Calculations on orthorhombic Ta2WSi6 (C222) with MACE-MPA-0 (machine-learned potential) yield an arithmetic mean of the Voigt and Reuss shear moduli of 174.6 GPa and a VRH-averaged elastic modulus E of 432.8 GPa. Calculations on Sr3NbHf2O9 (P4/mmm) with SevenNet-l3i5 (machine-learned potential) (remark: without LO-TO splitting) yield a highest-frequency Γ mode without LO–TO splitting of 701 cm-1. With GW (G0W0 from PBE), we obtain for WZ gallium(III) arsenide a computed bandgap of 1.38 eV. In the lab, GaAs (phase not stated) shows a band gap of 1.43 eV (E0 gap). With PBE0, we obtain for monoclinic ScIn2AlN4 (C2) (remark: doubtful: it includes the strain energy of another functional's geometry) an energy relative to the ordered Pmmm structure of -23.65 meV atom⁻¹. With PBEsol, we obtain for cubic NiNaF3 (Pm-3m) (remark: doubtful) a D_calc of 3.930 g cm⁻³, an avg. NN distance r_NN of 2.103 Å, a unit-cell parameter a of 3.884 Å and a mean bond length between the Na site and its 12 nearest neighbours of 2.746 Å. Calculations on rhombohedral Zn2STe (R3m) with HSE06@PBE yield a computed bandgap of 1.14 eV. In the lab, ZnS0.5Te0.5 (alloy) shows a band gap of 2.36 eV. With PBE, we obtain for FeNi2 (I4/mmm) an average volume per atom of 11.2 Å^3/atom. Calculations on trigonal Mo2SeTe3 (P3m1) with r2SCAN yield a computed bandgap of 0.67 eV. Calculations on monoclinic W4Se5Te3 (Cm) (+0.75% uniaxial strain parallel to [001]) with PBE+D3(BJ) yield an average volume per atom of 21.7 Å^3/atom. With HSE06@PBE, we obtain for θ-aluminum oxide (-4.5% isotropic strain within the (001) plane) a computed bandgap of 6.92 eV. When unstrained Al2O3 (θ, C2/m) is measured, the band gap is 7.4 eV. Calculations on monoclinic SiGe (Pm) with GFN1-xTB (tight binding) yield an average volume per atom of 23.1 Å^3/atom. With MACE-MPA-0 (machine-learned potential), we obtain for Ti3Co3GeSi2 (P-62m) (+2% uniaxial strain along [1-100], other dimensions held) a strain energy E_s of 4.148 meV atom⁻¹ and a uniaxial stress σ (positive in tension) of 4.828 GPa. With PBE, we obtain for monoclinic In5GaSb6 (C2/m) (at 2 GPa) a computed bandgap of 0.00 eV. With HSE06, we obtain for tetragonal VSiC2 (P-4m2) a largest single-site spin moment (m_max) of 0.810 μ_B. With PBE, we obtain for hexagonal elemental mercury (Hg) (P6/mmm) (+0.8% uniaxial strain parallel to [0001]) a strain energy E_s of 0.114 meV atom⁻¹ and a uniaxial stress σ (positive in tension) of 0.163 GPa. With PET-OMAD-S (machine-learned potential), we obtain for tetragonal CuZn2ScSe4 (I-42m) (-2% isotropic strain within the (001) plane) a strain energy E_s of 3.019 meV atom⁻¹ and an avg. in-plane stress (+ = tension) of -1.065 GPa.